N on O's site in amorphous In-Ga-Zn oxide (In:Ga:Zn = 3:1:1), at an O site originally bonded to In at 2.12 Å, In at 2.24 Å, In at 2.34 Å, In at 2.37 Å
functional: HISS
remark: a learned potential made the glass; not checked against measurements, and a related check on crystals missed; one site in one model; includes a lasting rearrangement of the glass
E$_{CBM}$ - E(+/-): 0.66 eV
E(+/-) - E$_{VBM}$: 2.41 eV

a-SiO$_2$ (4.1 OH/nm²), reaction O-[C4H12NSi]* + HfCp2Me2 → O-Hf(C5H5)2Me* + [C4H12NSi]Me (HfCp2Me2 = bis(cyclopentadienyl)dimethylhafnium) at a full inhibitor layer of bis(dimethylamino)dimethylsilane (bound by SiMe2(NMe2)2 + H* → SiC4H12N* + C2H7N; 2.1 per nm²), in-plane cell area 1.45 nm², pressure of the gas 10 Pa
functional: transition-state theory on HSE06-D3(BJ)//r2SCAN+rVV10
remark: not checked against measurements; a higher saddle may lie on the way; from a constrained structure, not a true saddle; one patch of a glass that a learned potential made; the slab has a lower form; with estimated vibrations
log10 of the first-order rate constant for reaction of the adsorbed species, in s⁻¹, at 250 °C: -16.9